First-principles data

At the WC level, tetragonal lanthanum oxide chloride(100) (6.2-Å-thick slab) (remark: doubtful: it includes the strain energy of another functional's geometry) shows a γ_surf of 0.88 J/m2.
According to DFT-LDA, monoclinic NiCu6(100) (space group C2/m) (8.4-Å-thick slab) (remark: doubtful: it includes the strain energy of another functional's geometry) has a γ_surf of 2.03 J/m2.
At the GGA-PBEsol level, monoclinic TiGeSi(001) (space group C2/c) (8.6-Å-thick slab) shows a γ_surf of 1.92 J/m2.
At the WC level, the (110) surface of zinc-blende AlP (space group F-43m) (13.6 Å film) (remark: doubtful: it includes the strain energy of another functional's geometry) shows a γ_surf of 1.05 J/m2.